DFT results

Compound	Case	Theory	Remark	Isotropic ¹¹⁵In hyperfine coupling [MHz]	Principal ¹¹⁵In hyperfine value (smallest in size) [MHz]	Principal ¹¹⁵In hyperfine value (middle in size) [MHz]	Principal ¹¹⁵In hyperfine value (largest in size) [MHz]
a-InGaZnO₄ at a low density of 4.75 g/cm³	In atom (neighbours O at 2.04, 2.13, 2.18, 2.29 and 2.34 Å; H at 1.97 Å; nearest metal Ga at 3.04 Å; 1.97 Å from the defect) at an O vacancy holding one H (charge 0; as H on metal; the missing O was bonded to 2 In and 1 Zn; nearest metals Zn at 1.7 Å, In at 2.3 Å, In at 2.4 Å, Ga at 3.2 Å and Ga at 3.7 Å)	LAK on r2SCAN geometries	not checked against measurements; a learned potential made the glass; the isotropic part lacks core polarization; this form is never the stable one in HSE06	282	266	268	313